According to PBEsol on r2SCAN geometries, Nb on Al's site (2.1 Å into the amorphous Al2O3 from the electrode's outer plane; nearest its centre are Nb at 0.0 Å, O at 2.0 Å and O at 2.0 Å) in a stack of metal-insulator-metal stack (amorphous Al2O3, Mo(110) electrodes, O excess of 6.2 atoms/nm²) (remark: atoms' shifts narrowly missed their lab check; one small model of the interface; the stack has a lower, rebuilt form) has a defect-induced Mo 3d BE shift in the initial-state approximation (one atom, 2.9 Å from the defect center) of -0.25 eV, a defect-induced Mo 3d BE shift in the initial-state approximation (one atom, 3.0 Å from the defect center) of 0.03 eV, an average initial-state Al 2p BE shift due to the defect for 2 atoms 3.1 Å from its center of -0.11 eV, a defect-induced Mo 3d BE shift in the initial-state approximation (one atom, 3.1 Å from the defect center) of -0.11 eV, a defect-induced Al 2p BE shift in the initial-state approximation (one atom, 3.4 Å from the defect center) of -0.09 eV and a defect-induced O 1s BE shift in the initial-state approximation (one atom, 3.4 Å from the defect center) of -0.05 eV.